DFT results

## S diffusion along the coincidence interface of Cu(111) with O-terminated α-quartz SiO2(0001), matched at 4:1 surface cells, rotated by 0°, SiO2 strained by 2.8% and 2.8%
r2SCAN results
remark: this method missed its lab check; an idealized interface; may depend on the cell's width
activation energy for migration of the S interstitial or interstitialcy along [-101]: 1.09 eV
activation energy for migration of the S interstitial or interstitialcy along [1-21]: 1.27 eV